Computed values

Compound & Space group & System & Method & Remark & Result \\
\hline
Ta at the coincidence interface between Rh(111) and bilayer graphene & - & one solute atom per 0.81 nm², matched at 13:16 surface cells, rotated by 13.9°, graphene strained by -1.6% and -1.6% & rev-vdW-DF2 & not checked against measurements; an idealized interface, with no sites tried inside the graphene & ΔE$_{seg}$ for the most stable segregation site, bulk Rh substitutional reference (negative = attractive) -0.43 eV \\
monoclinic zirconia & P2$_{1}$/c, no. 14 & Zr-site Nb adjacent to O-site F, charge +1, spin 1/2, on the O site with 3 Zr at a mean 2.09 Å, about C1 symmetry, nucleus: Zr with 7 O at 2.05 to 2.31 Å, 3.5 Å from the atom with the most spin & PBEsol on HSE06 geometries & not checked against measurements & quadrupole interaction constant eQV_zz/h for zirconium-91 -27.3 MHz \\
amorphous In-Ga-Zn oxide (In:Ga:Zn = 5:1:6) & - & H atom (neighbours Zn at 1.68 Å (which has 3 O), In at 1.87 Å (4 O), Zn at 2.23 Å (4 O); nearest O at 2.57 and 2.62 Å) at interstitial H (charge -1; as H on metal; nearest metals Zn at 1.7 Å, In at 1.9 Å, Zn at 2.2 Å, Zn at 3.3 Å and In at 3.5 Å) & HSE06 on r2SCAN geometries & such values missed their lab check, which had only other elements; a learned potential made the glass; usually not the lowest form at this charge & ²H quadrupole coupling C_Q (eQV_zz/h) 0.064 MHz; EFG asymmetry parameter η 0.36 \\
decomposition of adsorbed MoO$_{2}$ to adsorbed MoO and adsorbed O on silicon-terminated tetragonal MoSi$_{2}$(112) with 16.9 extra silicon atoms preadsorbed per square nanometer & - & 1.24 nm² cell & r2SCAN+rVV10//rev-vdW-DF2 & the same calculation in rev-vdW-DF2 missed its lab check on clean surfaces' barriers; the layer has a lower arrangement that the search missed; the barrier may be far too high, as the path may not begin at the reactant's lowest pose; the saddle has no imaginary mode on a rigid slab; the surface itself rearranges; counts from the reactant's rearranged layer; the clean surface was searched harder than the layer & TS energy shift, covered minus clean surface, gas-referenced -1.15 eV \\
amorphous SiO$_{2}$ surface bearing 4.1 OH groups per nm² & - & reaction O-H* + O-Co(iPr-amd)* → (O)2Co* + HiPr-amd (later ligand exchange; following O-H* + Co(iPr-amd)2 → O-Co(iPr-amd)* + HiPr-amd; the grafted Co is bonded to one O of the surface; iPr-amd = N,N'-diisopropylacetamidinato), 1.45 nm² cell & rev-vdW-DF2//r2SCAN+rVV10 & not checked against measurements; may be largely strain; one patch of a glass that a learned potential made; the reference surface isn't in its lowest form & ΔE$_{des}$ of the gaseous product 2.07 eV \\
zircon-type hafnium silicate & - & H in an interstitial position adjacent to Si-site Al, charge -1, spin 1/2, about C1 symmetry, nucleus: Hf with 8 O at 2.11 to 2.27 Å, 4.17 Å from the atom with the most spin & DD-PBE0 on HSE06 geometries & this charge is never the stable one & integrated spin magnetization in the atom's Voronoi volume 0.006 electrons \\
amorphous SrTiO3 & - & reaction Ti-O + NH3 → Ti-NH2 + H-O of one molecule with one Ti-O bond, at one 1.92 Å bond picked as typical, with the attacked Ti bonded to 5 O, and the leaving O to 3 Ti and 2 Sr at angles of 84°, 92°, 102° and 114° to the bond & transition-state theory on r2SCAN+rVV10 & not checked against measurements; a learned potential made the glass; other bonds change too; includes the molecule's move from another atom, where it may react more easily; the attacked bond doesn't fully break; no tunnelling or back reaction & lg A at 25 °C (prefactor A in s⁻¹, incl. ZPVE contribution) 15.2; lg A at 400 °C (prefactor A in s⁻¹, incl. ZPVE contribution) 14.2; lg A at 900 °C (prefactor A in s⁻¹, incl. ZPVE contribution) 14.0 \\
dicobalt silicide (Co$_{2}$Si) & Pnma, no. 62 & random distribution of cobalt vacancies, 6.2 per 100 lattice sites, or 9% of the Co sites, begun with parallel moments & PBEsol & - & smallest nearest-neighbour separation between silicon atoms 2.68 Å; closest Si···Co contact 2.19 Å; smallest nearest-neighbour separation between cobalt atoms 2.38 Å \\
beta-gallium oxide & - & Li in an interstitial position adjacent to Ga-site Zn, charge +1, spin 1/2, on the Ga site with 4 O at a mean 1.84 Å, about C1 symmetry, nucleus: Ga with 4 O at 1.81 to 1.90 Å, 1.9 Å from the atom with the most spin & r2SCAN on HSE06 geometries & the isotropic part lacks core polarization; in a test radical the isotropic part was over 25% off the all-electron value & gallium-69 contact hyperfine constant -60.1 MHz; Ga-69 dipolar hyperfine constant A$_{dip}$ (A∥ = A$_{iso}$ + 2A_dip) -1.07 MHz \\
InGaZnO$_{4}$ in the amorphous state & - & reaction In-O + HCl → In-Cl + H-O of one molecule with one In-O bond, at one 2.12 Å bond picked for a low transition state, with the attacked In bonded to 6 O, and the leaving O to 1 Zn and 2 In at angles of 116° and 138° to the bond & PBE0-D3(BJ) on r2SCAN+rVV10 geometries & the same calculation in r2SCAN+rVV10 missed its lab check on reaction energies; a learned potential made the glass; other bonds change too; the search is unsure in glasses with a metal; the molecule falls apart with no barrier & ΔE$_{rxn}$ (vs. free molecule + empty glass, negative = favourable) -0.49 eV \\
SiH$_{3}$Cl(ads) → SiH$_{2}$Cl(ads) + H(ads) on Si-terminated PtSi(011), axes b < a < c, at an Cl precoverage of 6.3 nm⁻² & - & 1.58 nm² cell & optB88-vdW//rev-vdW-DF2 & not checked against measurements; the surface itself rearranges & energy of reaction with all species adsorbed separately 0.03 eV \\
a-In–Ga–Zn–O with cation ratio In:Ga:Zn = 3:1:1 & - & O atom (bonded to 2 In, 1 Ga and 1 Zn at 1.92 to 2.22 Å), defect-free, quenched sample 8 & HSE06 on r2SCAN geometries & such values missed their lab check; a learned potential made the glass & ¹⁷O quadrupolar coupling constant C_Q 3.21 MHz \\
hafnium (Hf) & P6$_{3}$/mmc, no. 194 & Cr in an interstitial position & optB86b-vdW on r2SCAN geometries & - & μ(Cr) 0 Bohr magnetons \\
R3m-phase InGaZnO$_{4}$ doped on the Zn site at Ti/(Ti + Zn) = 25 at.% (3.1×10²¹ Ti atoms/cm³) & - & crystal with Ga and Zn in separate layers, periodic array of neutral dopants, at the undoped r2SCAN lattice, site symmetry m, no spin-orbit coupling & LAK on r2SCAN geometries & not checked against measurements; another form is close in energy, and other methods may prefer it & electron–dopant scattering potential (rms matrix element × cell volume) for states 1.12 Å⁻¹ apart and 2.69 eV from the band edge 4 eV Å³ \\
molybdenum (Mo) & Im$\bar{3}$m, no. 229 & pair of substitutional tungsten (replacing molybdenum) and interstitial oxygen atoms, 108-site supercell, 2.05 Å apart, sharing 2 host neighbours, O beside 3 Mo & r2SCAN & - & change in relaxation volume upon pair formation 0.5 Å^3; largest shift in position of any host atom 0.33 Å; W Bader charge 0.13 e; minimum W-Mo distance 2.69 Å; distance of the tungsten atom from its nominal lattice position 0.07 Å; O Bader charge -1.26 e \\
clean Cu(110) & - & Mo atom (in ClMoO2; bonded to 2 O and Cl, and to 2 Cu of the surface) of the adsorbed product of the step MoO2Cl2 → MoO2Cl* + Cl*, coverage 0.93 per nm² & r2SCAN on r2SCAN+rVV10 geometries & not fully relaxed in its magnetic state; the product may have lower forms & atoms-in-molecules (AIM) charge on Mo in the ground state 1.68 e; Bader charge on Mo in the core-hole state, including the charge of the hole 1.28 e; extra electrons in the adsorbate's Bader volumes with the core hole relative to the ground state (overestimate of charge transfer) 1.16 \\